With r²SCAN+D3(BJ)-ATM, we obtain for RbScC2S4O2 (space group P-1, no. 2) (remark: doubtful: it includes the strain energy of another functional's geometry) a formation energy referenced to the R-3 phases of RbScC2O6 and RbScC2S6 of 7.954 meV per atom.